[DFT (r2SCAN)] ordered ZrS1.25Se0.75, 2D sheet: ionization potential = 6.24 eV